Zn<sub>3</sub>Ga<sub>2</sub>Se<sub>6</sub> (space group R3, #146), neutral vacant Ga site (site 1 of 2), periodic cell with 44 atoms
functional: r2SCAN+D4
remark: doubtful: the moment doesn't fit the electron count, so bands are partly filled on this k-mesh
net spin moment of the cell: 2.458 μB
largest spin moment on one atom: 0.345 μB

Ag3SI (space group R3), Te substituting for I, 1 in 9
functional: LDA
remark: doubtful
net spin moment of the cell: 0.481 μB
largest spin moment on one atom: 0.127 μB

Rb2CaCl2I2 (space group I4/mmm), neutral Rb-on-Ca antisite, 35-atom cell
functional: PBEsol
net spin moment of the cell: 0.925 μB
largest spin moment on one atom: 0.140 μB

ordered ZnCl<sub>1.5</sub>Br<sub>0.5</sub> (space group Pmm2, #25), Se incorporated on the Cl sublattice (site 3 of 3), 1 of 12 replaced
functional: PBEsol+SOC
net spin moment of the cell: 0.996 μB
largest spin moment on one atom: 0.499 μB
largest orbital moment on one atom, in size: 0.039 μB

MgZnSi<sub>2</sub>P<sub>4</sub> (space group I-4, #82), Au incorporated on the Mg sublattice, 1 of 5 replaced
functional: PBEsol+U
remark: doubtful
net spin moment of the cell: 0.001 μB
largest spin moment on one atom: 0.000 μB

CaPb<sub>2</sub>Br<sub>6</sub>, Se incorporated on the Br sublattice (next to 3 Pb) in a sheet, 1 of 18 replaced
functional: r2SCAN+rVV10
net spin moment of the cell: 1 μB
largest spin moment on one atom: 0.433 μB

RbAg2PS2Se2 (space group C2), Pb substituting for Ag, 1 in 8
functional: PBEsol
remark: doubtful: the moment doesn't fit the electron count, so bands are partly filled on this k-mesh
net spin moment of the cell: 0.860 μB
largest spin moment on one atom: 0.159 μB

wolframite-type GaTaO4 (space group P2/c), Lu substituting for Ta, 1 in 8
functional: AM05
net spin moment of the cell: 2 μB
largest spin moment on one atom: 0.500 μB